Formula; Space group; Case; Method; Remark; Result
a C dangling bond (backed by three Si, a C adatom over a second-layer C) near the interface of SiO2 on the polar faces of 4H-SiC (model 2); -; 0.4 Å into the amorphous SiO2 from interface 1, the Si face, (0001), of 4H-SiC against SiO2; HISS; "one site in one model; the same calculation in HSE06 missed its lab check"; E(+1/0) − EV in terms of the 4H-SiC valence band edge 2.88 eV
aqueous cleavage of the Sn-O bond of Sn(OH)3-OIn(OH)2(H2O) (a cluster model of an oxide of In, Ga, Zn or Sn, such as IGZO or ITO) by HF2⁻; -; 3 additional explicit H₂O, etchant at 1 mol L⁻¹, path starting with binding of the new group at the metal center; r²SCAN-D4/SMD//B3LYP-D4; "this method missed its lab check; includes the metal's uptake of water; the metal may hold too few waters; forms with a further bridge, which can be much lower, were left out"; "Gibbs free energy of association of the separated reactants into the reactant complex at 25 °C -86.7 kJ/mol; first transition-state free energy with respect to infinitely separated reactants (tin–fluorine bond formation and hydrogen transfer, 25 °C) -73.0 kJ/mol; relative free energy ΔG of IM1 at 25 °C (bond still intact, new ligand other than water at the metal centre, separated reactants taken as zero) -126.6 kJ/mol; Gibbs free energy change ΔG on going from the separated reactants to the second TS (Sn–F bond formation) at 25 °C -78.3 kJ/mol; relative Gibbs energy ΔG of INT2 (bond uncleaved, incoming non-water group bound to the metal, 25 °C, separated reactants as zero) -143.9 kJ/mol; Gibbs free energy change from the isolated reactants to transition state 3 (tin–oxygen bond scission) at 25 °C -88.7 kJ/mol"
amorphous 1:1:2 indium-gallium-zinc oxide; -; "In atom (with a share of the trapped electrons; neighbours O at 2.10, 2.10, 2.12 and 2.13 Å; nearest metal In at 2.93 Å; 2.44 Å from the defect) at an O vacancy (charge 0; the missing O was bonded to 2 In and 1 Ga; nearest metals In at 2.0 Å, In at 2.4 Å, Ga at 2.6 Å, Zn at 3.1 Å and In at 3.8 Å)"; HSE06 ΔSCF on r²SCAN geometries; "not checked against measurements; a learned potential made the glass"; In 3d XPS binding energy shift vs. the mean over In atoms in the defect-free film -0.78 eV
TiN(111), with a full layer of NH in the places of the next N; -; -; r²SCAN+rVV10; an idealized termination; work function φ 2.49 eV
P42/nmc-phase HfO2 with 6.25% Si on the cation sublattice, dopants filling neighbouring cation planes one by one, the planes normal to the c axis of the polar phase; -; no external stress, supercell composition Hf30Si2O64; HSE06; "not checked against measurements; the tetragonal cell is distorted, and is tetragonal only on average"; calculated Eg (counting any defect levels) 6.13 eV
hydroxylated α-Al2O3(0001), with 15.3 bridging OH per nm²; -; reaction O-H* + MgCp2 → O-Mg(C5H5)* + CpH (first ligand exchange), 1.37 nm² cell; r²SCAN+rVV10; "this method missed its lab check on barriers; a higher saddle may lie on the way"; "forward reaction barrier from the adsorbed state 0.79 eV; TS energy vs. separated reactants -0.33 eV; reverse activation energy from an intermediate 0.93 eV; Ea,overall incl. desorption (largest energy increase from any state to a later one) 0.98 eV"
the gas-phase reaction IrCl(CO)3 → IrCl(CO)2 + CO; -; -; a collision-limit estimate on ωB97M(2)//PBE0-D3(BJ) with Lindemann falloff; not checked against measurements; upper-limit log10 k (k in s⁻¹) at 300 °C with 100 Pa of N2 as bath gas 2.3
ZnTe; F-43m; intrinsic stacking fault on (111), with 10×10²⁰ free electrons per cm³; PBEsol on r²SCAN geometries; not checked against measurements; planar fault energy 21.1 mJ/m²
amorphous Nb2O5; -; one H2 molecule, at one cell's bottleneck, in a ring of 5 Nb and 5 O atoms, centred 2.12 Å from the nearest atom of the undisturbed glass, closest contact H to O 2.22 Å; r²SCAN+rVV10; a learned potential made the glass; "length of the diffusive jump over the energy barrier 7.4 Å; max. net displacement of a matrix atom in the diffusion jump 0.1 Å; diffusion barrier of that individual hop from its less stable site, with coarser settings 0.51 eV; ETS − E(deeper site) for that single hop at coarser settings 0.61 eV"
adsorbed CH2CO on Ir(111) with preadsorbed Zn at 15.5 atoms/nm²; -; A = 1.03 nm²; rev-vdW-DF2; this method missed its lab check on clean surfaces; "E_ads (negative if bound) -0.36 eV; coverage-induced change in adsorption energy from the clean surface (positive if weaker) 1.48 eV"
wurtzite Al0.75Sc0.25N with Zn on 8.33% of the cation sites and Si on 8.33% of the cation sites; -; stress-free, one quasi-random Al28Sc12Si4Zn4N48 cell; LDA; not checked against measurements; "a 3.197 Å; c-axis lattice constant 4.952 Å"
ionizing collision of an electron with a free GaHBr2 molecule producing GaBr2 + H⁺ + 2e; -; -; B2GP-PLYP-D3(BJ)//ωB97X-D3(BJ); not checked against measurements; 0 K thermochemical threshold energy 16.67 eV
ordered Hf0.5Zr0.5O2; Pc; Ti_Hf center, ordered alloy, ground-state structure in each charge state; HSE06; not checked against measurements; "(−/2−) thermodynamic transition level above the valence band edge 5.11 eV; pressure dependence of the (-1/-2) level above EV, d(ET − EV)/dP 28 meV/GPa; d[EC − ε(-1/-2)]/dP -17 meV/GPa"
Si2H6 adsorption on Ru/Si-terminated CsCl-type RuSi(110); -; -; RPBE//rev-vdW-DF2; "the same calculation in rev-vdW-DF2 missed its lab check on binding energies; an adsorbate has partly split"; "G_ads (harmonic), 10 Pa, 200 °C -0.44 eV; G_ads (harmonic), 10 Pa, 300 °C -0.17 eV; G_ads (harmonic), 10 Pa, 400 °C 0.10 eV"
the reaction Ni(acac)* → Ni(CH3C(O)CHC(CH2)O)* + H* on Ni/Si-terminated NiSi(010) (axes b < a < c); -; acac: acetylacetonate; harmonic transition-state theory on rev-vdW-DF2; this method missed its lab check on barriers; "log10(kf/s⁻¹) at 200 °C 6.3; log10(kf/s⁻¹) at 300 °C 7.7; log10(kf/s⁻¹) at 400 °C 8.6; 300 °C reverse rate constant per site at unit coverages, log10(k/s⁻¹) 2.6"
gaseous Sn(SiH3); -; name: (silyl)tin; ωB97M-V//ωB97X-D3(BJ); -; "Sn 5p contribution to the orbital from which the electron is removed in vertical ionisation 92 %; H 1s contribution to the orbital from which the electron is removed in vertical ionisation 4 %; RMS radius of the orbital vacated by vertical ionization 1.9 Å"